{"compound": "Sb2S3", "system": "sheet, on the lattice of Sb2Se3", "method": "SCAN", "E_vac − E_CBM [eV]": 4.69}
{"compound": "ordered PdTe0.5Se0.5S", "system": "two-dimensional crystal, +1% biaxial strain in its plane", "method": "PBE0@PBE", "remark": "doubtful", "E_vac − E_CBM [eV]": 3.86}
{"compound": "germanium phosphide (GeP)", "system": "two-dimensional crystal", "method": "PBEsol", "E_vac − E_CBM [eV]": 4.04}
{"compound": "BiSbS3", "system": "sheet, +0.8% biaxial strain in its plane", "method": "HSE06@PBE", "remark": "doubtful", "E_vac − E_CBM [eV]": 5.08}
{"compound": "ZnSnBr6", "system": "two-dimensional crystal", "method": "RPBE+D3", "E_vac − E_CBM [eV]": 5.04}
{"compound": "ZrSn2PtSe8", "system": "two-dimensional crystal", "method": "PBEsol", "E_vac − E_CBM [eV]": 5.46}
{"compound": "Ga3TeSeS", "system": "two-dimensional crystal, +1.5% biaxial strain in its plane", "method": "PBEsol", "E_vac − E_CBM [eV]": 4.20}
{"compound": "ordered ZrS0.5Se1.5", "system": "two-dimensional crystal", "method": "PBE", "E_vac − E_CBM [eV]": 5.21}